First-principles data

Cs$_2$MgCrS$_4$ (No. 70) by r²SCAN+rVV10 -> Cs 5p orbital occupancy per atom 6.0, barycentre of the filled part of the Cs 5p band referenced to the valence band edge E$_v$ -8.25 eV, Cr 3d orbital occupancy per atom 4.8, barycentre of the filled part of the Cr 3d band referenced to the valence band edge E$_v$ -2.56 eV, S 3p orbital occupancy per atom 5.0, barycentre of the filled part of the S 3p band referenced to the valence band edge E$_v$ -2.28 eV
K$_2$CuCoCl$_6$ (No. 2) by r²SCAN+U -> average Bader volume of K 21.0 Å^3, average Bader volume of Cu 11.3 Å^3, average Bader volume of Co 10.6 Å^3, average Bader volume of Cl 28.2 Å^3
V$_2$NiB$_2$ (No. 127) by r²SCAN (remark: metallic, and in good metals electrons carry most of the heat) -> bulk modulus divided by modulus of rigidity 1.62, longitudinal elastic wave velocity (v$_l$) 8.81 km s⁻¹, transverse acoustic velocity 5.13 km s⁻¹, mean acoustic wave velocity 5.69 km s⁻¹, T$_{Debye}$ 806 K, minimum lattice contribution to the thermal conductivity 2.4 W m⁻¹ K⁻¹
LiMnFeO$_4$ (No. 74) by HSE06 -> computed E$_{gap}$ 2.26 eV